tetragonal Zn₂HfSe₄ [#82] by DD-r2SCANH with spin-orbit coupling -> computed energy gap 2.94 eV
orthorhombic CsGa₃Sb₄ [#21] by r2SCAN+rVV10 -> computed energy gap 0.66 eV
NiGeO4 [P2/m], no spin by r2SCAN -> computed energy gap 0.27 eV
orthorhombic IrAsS₃ [#62] by HSE06+D3 -> computed energy gap 1.32 eV
tetragonal Sr₄Hf₃O₁₀ [#139] by r2SCAN+rVV10 -> computed energy gap 4.27 eV
Ag2MgSiSe4 [I-4] by HSE06 -> computed energy gap 2.17 eV
monoclinic Cs₄Hg₃Zn₃Ge₂Se₁₂ [#15] by HSE06 -> computed energy gap 1.85 eV
monoclinic CdZnInSbTe₂ [#9] by r2SCAN+rVV10 -> computed energy gap 0.97 eV
SrB4S7 [Pmn21] by DD-RSH-CAM with spin-orbit coupling -> computed energy gap 4.26 eV
rhombohedral BaMg₄SnBi₂ [#166] by HSE06 -> computed energy gap 0.72 eV
monoclinic LuBi₃O₆ [#13] by HSE06 -> computed energy gap 2.11 eV
orthorhombic K₆MgCl₈ [#64] by DD-RSH-CAM -> computed energy gap 8.57 eV
tetragonal CsAg₄InSnAs₄Se₁₂ [#82] by HSE06 -> computed energy gap 1.51 eV
rhombohedral KU₂S₆ [#155] by r2SCAN -> computed energy gap 0.56 eV
monoclinic Ni₃Mo₅Si₆N₁₂F₁₂ [#6] by HSE06 -> computed energy gap 1.89 eV
hexagonal Hf₈S [#189] by r2SCAN -> computed energy gap 0.00 eV
monoclinic GdNiO₂ [#12] by r2SCAN+U -> computed energy gap 2.29 eV
tetragonal ZnIn₂SnP₄ [#82] by G0W0 with spin-orbit coupling -> computed energy gap 1.50 eV
orthorhombic Ti₂NbC₂N [#71] by r2SCAN -> computed energy gap 0.00 eV
rhombohedral WB₆O₁₂ [#148] by HSE06 -> computed energy gap 4.98 eV
tetragonal AlSiC₂ [#115] by r2SCAN -> computed energy gap 0.00 eV
monoclinic SrZn₂TiTaN₅ [#9] by HSE06 -> computed energy gap 3.70 eV
tetragonal KTlF₂ [#129] by HSE06 -> computed energy gap 3.98 eV
monoclinic BiGeC₂NH₈S₄ [#4] by HSE06 -> computed energy gap 2.86 eV